DFT results

DFT-PBE gives trigonal PdNa₂GeO₄ in P3̄m1 a density of states within about 0.2 eV of the Fermi level of 0.555 states/eV per atom.

WC predicts that rock-salt InAs in Fm-3m has a density of states within about 0.2 eV of the Fermi level of 0.564 states/eV per atom, a mean Fermi velocity of 8.462 10⁵ m/s, a shear modulus (Hill average) of 29.36 GPa, a Young's modulus (Hill average) of 77.56 GPa, an elastic constant C11 of 150.9 GPa and an elastic constant C12 of 32.88 GPa. In experiments on InAs (F-43m), the Young's modulus is 76 GPa (polycrystal). In experiments on InAs (zincblende, F-43m), the shear modulus is 31.4 GPa (isotropic polycrystal average).

PW91 gives hexagonal NiTe (+1% biaxial strain in the (0001) plane) a density of states within about 0.2 eV of the Fermi level of 0.610 states/eV per atom, a mean Fermi velocity of 4.883 10⁵ m/s, an energy relative to the unstrained cell of 2.328 meV/atom and a mean in-plane stress, positive in tension of 1.652 GPa.

PBE+D3(BJ) predicts that trigonal ReHfS₃Se in P3m1 (+3% shear strain between [1-100] and [0001]) has a density of states within about 0.2 eV of the Fermi level of 0.474 states/eV per atom, an energy relative to the unstrained cell of 0.566 meV/atom and a shear stress of 0.291 GPa.